Task: estimate the rVV10 result for silicon monosulfide (Cmc2_1) (+3% biaxial (010) strain at constant perpendicular cell length).
Answer: lowest optical phonon at the zone centre (negative if imaginary) 36.50 cm⁻¹

Q: What does GFN1-xTB (tight binding) give for In5P2As3 (Cm) (P = 1.5 GPa) (remark: without LO-TO splitting)?
A: The highest zone-center phonon is 350 cm-1.

Q: What does r2SCAN give for V2AsC MAX phase?
A: The volume is 11.8 Å³/atom.

Task: estimate the PET-OMAD-S (machine-learned potential) result for Hg3ZnSeTe3 (Pmm2) (+0.8% biaxial strain in the (001) plane).
Answer: lowest optical phonon at the zone centre (negative if imaginary) 18.41 cm⁻¹

Q: What does PBEsol give for RbAuClF2 (C2/m)?
A: The bulk modulus is 10 GPa.

Task: estimate the PET-OMat-S (machine-learned potential) result for L12 VPd3 (+1.5% axial strain in the [111] direction) (remark: not the ground state).
Answer: lowest optical phonon at the zone centre (negative if imaginary) 125.7 cm⁻¹

Task: estimate the MACE-MPA-0 (machine-learned potential) result for MgSn2P2 (Cmc2_1).
Answer: shear modulus (Hill average) 16.71 GPa, Young's modulus (Hill average) 42.56 GPa, Poisson's ratio (Hill average) 0.273, longitudinal speed of sound in a polycrystal 3.560 km/s, transverse speed of sound in a polycrystal 1.989 km/s and elastic Debye temperature 224.1 K

Task: estimate the HSE06 result for Cs2MgI4 (I4/mmm).
Answer: calculated band gap 3.52 eV

Q: What does PET-OMAD-S (machine-learned potential) give for K2HfCl4Br2 (I4/m)?
A: The shear modulus (Hill average) is 4.94 GPa, the Young's modulus (Hill average) is 12.86 GPa, the elastic constant C11 is 17.52 GPa, the elastic constant C12 is 4.95 GPa, the elastic constant C13 is 8.24 GPa and the elastic constant C33 is 21.10 GPa.

Task: estimate the r2SCAN result for NaCaLaBr6 (P3) (under biaxial strain of -1.5% in the (11-20) plane).
Answer: static dielectric constant 11.3

Q: What does AM05 give for La2CoGe (R3m) (remark: doubtful: it includes the strain energy of another functional's geometry)?
A: The formation energy is -0.45 eV/atom.

Q: What does HSE06 give for In3Al2P2Sb3 (R3m) (remark: doubtful: the gap is so narrow that the bands may be inverted)?
A: The electron effective mass is 0.09 m_e.